DFT results

[r2SCAN meta-GGA] reduced-density amorphous InGaZnO4 (ρ = 5.24 g cm⁻³), In atom (neighbours O at 2.12, 2.12, 2.15, 2.16 and 2.23 Å; nearest metal Zn at 3.19 Å; 3.91 Å from the defect) at an O vacancy with one H 3.8 Å away (charge 0; as H on metal; the missing O was bonded to 1 In and 2 Zn; the metals nearest to the vacant site are Zn at 1.8 Å, In at 1.9 Å, Zn at 2.1 Å, Zn at 2.5 Å and Zn at 3.2 Å) (remark: a learned potential made the glass; this form is never the stable one in HSE06): s-orbital spin population in the atom's PAW sphere = 0.002 electrons, atomic p spin population (PAW sphere) = 0.001 electrons, d component of the site-projected spin magnetisation (PAW sphere) = 0.001 electrons
[LAK on r2SCAN geometries] amorphous indium gallium zinc oxide with an atomic ratio of In:Ga:Zn = 4:2:3, In atom (neighbours O at 2.11, 2.13, 2.19 and 2.23 Å; nearest metal Ga at 3.12 Å; 2.22 Å from the defect) with the most spin in its sphere at an O vacancy with one H 3.1 Å away (charge 0; as H on metal; the missing O was bonded to 1 In, 1 Ga and 2 Zn; the metals nearest to the vacant site are Zn at 1.9 Å, In at 2.2 Å, In at 2.4 Å, Ga at 2.7 Å and Ga at 3.4 Å) (remark: a learned potential made the glass; it may ionize in a larger cell; this form is never the stable one in HSE06): s-orbital spin population in the atom's PAW sphere = 0.111 electrons, atomic p spin population (PAW sphere) = 0.064 electrons, d component of the site-projected spin magnetisation (PAW sphere) = 0.003 electrons
[HSE06 on r2SCAN geometries] amorphous indium gallium zinc oxide with an atomic ratio of In:Ga:Zn = 10:1:1, O atom (neighbours Ga at 2.03 Å (which has 5 O), In at 2.07 Å (4 O), In at 2.10 Å (5 O), In at 2.29 Å (6 O); 3.58 Å from the defect) at an O vacancy holding one H (charge 0; as H on metal; the missing O was bonded to 4 In; nearest metals In at 1.9 Å, In at 2.0 Å, In at 2.5 Å, In at 2.9 Å and In at 4.1 Å) (remark: a learned potential made the glass; it may ionize in a larger cell; this form is never the stable one in HSE06): s-orbital spin population in the atom's PAW sphere = 0.004 electrons, atomic p spin population (PAW sphere) = 0.041 electrons
[HSE06 on r2SCAN geometries] amorphous In-Ga-Zn oxide (In:Ga:Zn = 3:2:1), Zn atom (neighbours O at 1.98, 2.01, 2.09 and 2.28 Å; H at 1.74 Å; nearest metal Ga at 3.19 Å; 1.74 Å from the defect) at an O vacancy with one H 2.8 Å away (charge 0; as H on metal; the missing O was bonded to 1 In, 1 Ga and 2 Zn; the metals nearest to the vacant site are Ga at 2.0 Å, In at 2.0 Å, Zn at 2.2 Å, Zn at 2.5 Å and In at 3.6 Å) (remark: a learned potential made the glass; it may ionize in a larger cell; this form is never the stable one in HSE06): s-orbital spin population in the atom's PAW sphere = -0.003 electrons, atomic p spin population (PAW sphere) = 0.002 electrons, d component of the site-projected spin magnetisation (PAW sphere) = 0.009 electrons
[LAK on r2SCAN geometries] amorphous InZnO_x (In/Zn = 1/5), In atom (neighbours O at 2.12, 2.12, 2.21, 2.22, 2.30 and 2.33 Å; nearest metal Zn at 2.97 Å; 4.78 Å from the defect) at an O vacancy with one H 2.1 Å away (charge 0; as H on metal; the missing O was bonded to 4 Zn; the metals nearest to the vacant site are Zn at 1.9 Å, Zn at 2.0 Å, Zn at 2.1 Å, Zn at 2.4 Å and Zn at 2.7 Å) (remark: a learned potential made the glass; it may ionize in a larger cell; this form is never the stable one in HSE06): s-orbital spin population in the atom's PAW sphere = 0.004 electrons, atomic p spin population (PAW sphere) = 0.000 electrons, d component of the site-projected spin magnetisation (PAW sphere) = 0.000 electrons
[HSE06 on r2SCAN geometries] amorphous indium gallium zinc oxide with an atomic ratio of In:Ga:Zn = 1:1:2, In atom (neighbours O at 2.07, 2.12, 2.17, 2.20, 2.45 and 2.48 Å; nearest metal Ga at 3.09 Å; 4.79 Å from the defect) at an O vacancy holding one H (charge 0; as H on metal; the missing O was bonded to 2 In and 2 Zn; nearest metals In at 2.0 Å, Zn at 2.1 Å, In at 2.2 Å, Zn at 2.2 Å and Zn at 3.5 Å) (remark: a learned potential made the glass; this form is never the stable one in HSE06): s-orbital spin population in the atom's PAW sphere = 0.002 electrons, atomic p spin population (PAW sphere) = 0.001 electrons, d component of the site-projected spin magnetisation (PAW sphere) = 0.000 electrons
[LAK on r2SCAN geometries] amorphous InZnO_x (In/Zn = 5/1), In atom (neighbours O at 2.10, 2.16, 2.19 and 2.20 Å; nearest metal In at 3.16 Å; 1.99 Å from the defect) with the most spin in its sphere at an O vacancy with one H 2.6 Å away (charge 0; as H on metal; the missing O was bonded to 3 In; the metals nearest to the vacant site are In at 2.0 Å, In at 2.1 Å, In at 2.3 Å, Zn at 3.3 Å and Zn at 3.3 Å) (remark: a learned potential made the glass; it may ionize in a larger cell; this form is never the stable one in HSE06): s-orbital spin population in the atom's PAW sphere = 0.120 electrons, atomic p spin population (PAW sphere) = 0.079 electrons, d component of the site-projected spin magnetisation (PAW sphere) = 0.000 electrons
[r2SCAN meta-GGA] amorphous indium gallium zinc oxide with an atomic ratio of In:Ga:Zn = 1:1:4, H atom (neighbours In at 1.78 Å (which has 4 O), In at 2.12 Å (4 O), Zn at 2.19 Å (4 O); nearest O at 2.26 and 2.66 Å) at an O vacancy with one H 2.5 Å away (charge 0; as H on metal; the missing O was bonded to 1 In, 1 Ga and 2 Zn; the metals nearest to the vacant site are Ga at 1.8 Å, Zn at 2.1 Å, In at 2.4 Å, Zn at 2.5 Å and Ga at 3.3 Å) (remark: a learned potential made the glass; this form is never the stable one in HSE06): s-orbital spin population in the atom's PAW sphere = 0.010 electrons
[LAK on r2SCAN geometries] amorphous In-Ga-Zn oxide (In:Ga:Zn = 3:1:1), Ga atom (neighbours O at 1.84, 1.90 and 1.91 Å; nearest metal In at 3.03 Å; 1.87 Å from the defect) with the most spin in its sphere at an O vacancy with one H 2.2 Å away (charge 0; as H on metal; the missing O was bonded to 2 In and 1 Ga; the metals nearest to the vacant site are In at 1.7 Å, Ga at 1.9 Å, In at 2.9 Å, Zn at 3.2 Å and In at 3.4 Å) (remark: a learned potential made the glass; it may ionize in a larger cell; this form is never the stable one in HSE06): s-orbital spin population in the atom's PAW sphere = 0.062 electrons, atomic p spin population (PAW sphere) = 0.067 electrons, d component of the site-projected spin magnetisation (PAW sphere) = 0.008 electrons
[LAK on r2SCAN geometries] amorphous indium gallium zinc oxide with an atomic ratio of In:Ga:Zn = 4:1:1, In atom (neighbours O at 2.07, 2.11, 2.12 and 2.29 Å; H at 2.40 Å; nearest metal Zn at 2.90 Å; 1.94 Å from the defect) at an O vacancy with one H 3.5 Å away (charge 0; as H on metal; the missing O was bonded to 2 In, 1 Ga and 1 Zn; the metals nearest to the vacant site are Zn at 1.9 Å, In at 1.9 Å, Zn at 2.7 Å, In at 2.7 Å and In at 3.5 Å) (remark: a learned potential made the glass; it may ionize in a larger cell; this form is never the stable one in HSE06): s-orbital spin population in the atom's PAW sphere = 0.052 electrons, atomic p spin population (PAW sphere) = 0.047 electrons, d component of the site-projected spin magnetisation (PAW sphere) = 0.009 electrons
[LAK on r2SCAN geometries] amorphous GaZnO_x (Ga/Zn = 5/1), Ga atom (neighbours O at 1.81, 1.90, 1.91, 1.94 and 2.15 Å; nearest metal Ga at 2.94 Å; 3.14 Å from the defect) at an O vacancy holding one H (charge 0; as H on metal; the missing O was bonded to 2 Ga and 1 Zn; nearest metals Ga at 1.6 Å, Zn at 2.1 Å, Ga at 2.8 Å, Ga at 3.1 Å and Ga at 3.2 Å) (remark: a learned potential made the glass; this form is never the stable one in HSE06): s-orbital spin population in the atom's PAW sphere = 0.003 electrons, atomic p spin population (PAW sphere) = 0.000 electrons, d component of the site-projected spin magnetisation (PAW sphere) = 0.000 electrons
[HSE06 on r2SCAN geometries] amorphous indium gallium zinc oxide with an atomic ratio of In:Ga:Zn = 1:2:1, In atom (neighbours O at 2.08, 2.10, 2.15, 2.20, 2.36 and 2.54 Å; nearest metal Ga at 3.06 Å; 4.1 Å from the defect) at an O vacancy holding one H (charge 0; as H on metal; the missing O was bonded to 1 In, 1 Ga and 1 Zn; nearest metals Zn at 1.7 Å, Ga at 2.0 Å, In at 2.6 Å, Ga at 3.1 Å and Ga at 3.3 Å) (remark: a learned potential made the glass; it may ionize in a larger cell; this form is never the stable one in HSE06): s-orbital spin population in the atom's PAW sphere = 0.003 electrons, atomic p spin population (PAW sphere) = 0.000 electrons, d component of the site-projected spin magnetisation (PAW sphere) = 0.000 electrons
[HSE06 on r2SCAN geometries] amorphous indium gallium zinc oxide with an atomic ratio of In:Ga:Zn = 1:3:6, Ga atom (neighbours O at 1.86, 1.89 and 1.91 Å; H at 2.09 Å; nearest metal Zn at 3.07 Å; 2.09 Å from the defect) with the most spin in its sphere at an O vacancy holding one H (charge 0; as H on metal; the missing O was bonded to 2 Ga and 2 Zn; nearest metals Ga at 1.8 Å, Ga at 2.1 Å, Zn at 2.5 Å, Zn at 2.9 Å and Zn at 2.9 Å) (remark: a learned potential made the glass; this form is never the stable one in HSE06): s-orbital spin population in the atom's PAW sphere = 0.076 electrons, atomic p spin population (PAW sphere) = 0.080 electrons, d component of the site-projected spin magnetisation (PAW sphere) = 0.009 electrons
[HSE06 on r2SCAN geometries] amorphous GaZnO_x (Ga/Zn = 2/1), Ga atom (neighbours O at 1.84, 1.89, 1.91 and 1.94 Å; nearest metal Zn at 2.98 Å; 4.87 Å from the defect) at an O vacancy (charge +1; the missing O was bonded to 2 Ga and 1 Zn; nearest metals Ga at 1.9 Å, Zn at 2.5 Å, Zn at 2.9 Å, Ga at 3.2 Å and Ga at 3.5 Å) (remark: a learned potential made the glass; this form is never the stable one in HSE06): s-orbital spin population in the atom's PAW sphere = 0.003 electrons, atomic p spin population (PAW sphere) = 0.003 electrons, d component of the site-projected spin magnetisation (PAW sphere) = 0.001 electrons
[r2SCAN meta-GGA] amorphous indium gallium zinc oxide with an atomic ratio of In:Ga:Zn = 1:4:1, Ga atom (neighbours O at 1.93, 1.99, 2.03 and 2.05 Å; H at 1.82 Å; nearest metal Ga at 2.97 Å; 1.67 Å from the defect) at an O vacancy holding one H (charge 0; as H on metal; the missing O was bonded to 2 Ga; nearest metals Ga at 1.7 Å, Ga at 2.1 Å, Ga at 2.7 Å, Zn at 2.8 Å and Zn at 3.1 Å) (remark: a learned potential made the glass; it may ionize in a larger cell; this form is never the stable one in HSE06): s-orbital spin population in the atom's PAW sphere = 0.042 electrons, atomic p spin population (PAW sphere) = 0.039 electrons, d component of the site-projected spin magnetisation (PAW sphere) = 0.012 electrons
[LAK on r2SCAN geometries] amorphous indium gallium zinc oxide with an atomic ratio of In:Ga:Zn = 2:3:1, Ga atom (neighbours O at 1.87, 1.87 and 1.99 Å; nearest metal Ga at 2.82 Å; 1.98 Å from the defect) with the most spin in its sphere at an O vacancy holding one H (charge 0; as H on metal; the missing O was bonded to 2 In and 2 Ga; nearest metals Ga at 2.0 Å, Ga at 2.0 Å, In at 2.5 Å, In at 2.5 Å and In at 3.5 Å) (remark: a learned potential made the glass; this form is never the stable one in HSE06): s-orbital spin population in the atom's PAW sphere = 0.170 electrons, atomic p spin population (PAW sphere) = 0.130 electrons, d component of the site-projected spin magnetisation (PAW sphere) = -0.002 electrons
[r2SCAN meta-GGA] amorphous InZnO_x (In/Zn = 1/1), In atom (neighbours O at 2.01, 2.03 and 2.14 Å; nearest metal Zn at 2.88 Å; 2.89 Å from the defect) with the most spin in its sphere at an O vacancy holding one H (charge 0; as H on metal; the missing O was bonded to 1 In and 2 Zn; nearest metals Zn at 1.6 Å, In at 2.1 Å, Zn at 2.3 Å, In at 2.9 Å and Zn at 3.4 Å) (remark: a learned potential made the glass; this form is never the stable one in HSE06): s-orbital spin population in the atom's PAW sphere = 0.088 electrons, atomic p spin population (PAW sphere) = 0.087 electrons, d component of the site-projected spin magnetisation (PAW sphere) = 0.005 electrons
[r2SCAN meta-GGA] amorphous In-Ga-Zn oxide (In:Ga:Zn = 2:1:1), H atom (neighbours Ga at 1.63 Å (which has 4 O), Zn at 1.91 Å (4 O); nearest O at 2.35 and 2.44 Å) at an O vacancy with one H 3.2 Å away (charge 0; as H on metal; the missing O was bonded to 2 Ga and 1 Zn; the metals nearest to the vacant site are Ga at 1.8 Å, In at 1.9 Å, Zn at 1.9 Å, Ga at 3.2 Å and Ga at 3.3 Å) (remark: a learned potential made the glass; this form is never the stable one in HSE06): s-orbital spin population in the atom's PAW sphere = 0.002 electrons
[LAK on r2SCAN geometries] amorphous Ga2O3, Ga atom (neighbours O at 1.77, 1.81, 1.86 and 1.90 Å; nearest metal Ga at 2.82 Å; 5.41 Å from the defect) at an O vacancy holding one H (charge 0; as H on metal; the missing O was bonded to 3 Ga; nearest metals Ga at 1.5 Å, Ga at 2.0 Å, Ga at 3.0 Å, Ga at 3.2 Å and Ga at 3.3 Å) (remark: a learned potential made the glass; this form is never the stable one in HSE06): s-orbital spin population in the atom's PAW sphere = 0.003 electrons, atomic p spin population (PAW sphere) = 0.002 electrons, d component of the site-projected spin magnetisation (PAW sphere) = 0.000 electrons
[HSE06 on r2SCAN geometries] amorphous InGaO_x (In/Ga = 1/2), Ga atom (neighbours O at 1.80, 1.87 and 1.96 Å; nearest metal Ga at 2.86 Å; 4.01 Å from the defect) with the most spin in its sphere at an O vacancy holding one H (charge 0; as H on metal; the missing O was bonded to 2 In and 2 Ga; nearest metals Ga at 1.7 Å, Ga at 2.3 Å, In at 2.4 Å, In at 2.6 Å and Ga at 3.6 Å) (remark: a learned potential made the glass; it may ionize in a larger cell; this form is never the stable one in HSE06): s-orbital spin population in the atom's PAW sphere = 0.158 electrons, atomic p spin population (PAW sphere) = 0.097 electrons, d component of the site-projected spin magnetisation (PAW sphere) = 0.010 electrons
[LAK on r2SCAN geometries] amorphous InGaO_x (In/Ga = 1/5), In atom (neighbours O at 2.04, 2.09, 2.11, 2.13 and 2.24 Å; nearest metal Ga at 2.90 Å; 3.34 Å from the defect) at an O vacancy with one H 3.9 Å away (charge 0; as H on metal; the missing O was bonded to 1 In and 2 Ga; the metals nearest to the vacant site are Ga at 1.8 Å, In at 1.8 Å, Ga at 2.3 Å, In at 3.3 Å and Ga at 3.5 Å) (remark: a learned potential made the glass; this form is never the stable one in HSE06): s-orbital spin population in the atom's PAW sphere = -0.002 electrons, atomic p spin population (PAW sphere) = -0.002 electrons, d component of the site-projected spin magnetisation (PAW sphere) = 0.000 electrons
[LAK on r2SCAN geometries] amorphous InGaO_x (In/Ga = 2/1), H atom (neighbours Ga at 1.60 Å (which has 3 O), Ga at 2.05 Å (4 O); nearest O at 2.52 and 2.68 Å) at an O vacancy holding one H (charge 0; as H on metal; the missing O was bonded to 2 In and 2 Ga; nearest metals Ga at 1.9 Å, Ga at 2.1 Å, In at 2.2 Å, In at 2.6 Å and Ga at 3.4 Å) (remark: a learned potential made the glass; the structure isn't a minimum in HSE06; it may ionize in a larger cell; this form is never the stable one in HSE06): s-orbital spin population in the atom's PAW sphere = 0.006 electrons
[LAK on r2SCAN geometries] amorphous In-Ga-Zn oxide (In:Ga:Zn = 3:1:2), Ga atom (neighbours O at 1.94, 1.95, 1.99 and 2.01 Å; H at 1.65 Å; nearest metal Ga at 2.97 Å; 1.65 Å from the defect) at an O vacancy holding one H (charge 0; as H on metal; the missing O was bonded to 2 In and 1 Ga; nearest metals Ga at 1.8 Å, In at 2.4 Å, In at 2.5 Å, Ga at 3.1 Å and Zn at 3.2 Å) (remark: a learned potential made the glass; it may ionize in a larger cell; this form is never the stable one in HSE06): s-orbital spin population in the atom's PAW sphere = 0.013 electrons, atomic p spin population (PAW sphere) = 0.021 electrons, d component of the site-projected spin magnetisation (PAW sphere) = 0.004 electrons